1. BiSbI₆, sheet: DFT (LDA) valence band maximum below the vacuum level 6.33 eV
2. PtZrTiS₆, sheet: DFT-PBE valence band maximum below the vacuum level 6.15 eV